The (001) surface of MgV6Cu7 in C2/m was studied in RPBE, where its non-dissociative CO$_{2}$ adsorption energy with the RPBE functional equals -0.26 eV. Within r2SCAN, the (001) surface of LaY6MoSi8O28 in P1 is found to have a surface energy γ of 1.06 J m-2. LiGaO$_{2}$(100) surface in I4$_{1}$/amd was studied in r2SCAN, where its ionization potential (IP) equals 6.05 eV. Within HSE06, Ca$_{2}$ErTaO$_{6}$ in P2$_{1}$/c (remark: 4f levels left out) is found to have a calculated minimum direct energy gap of 5.74 eV.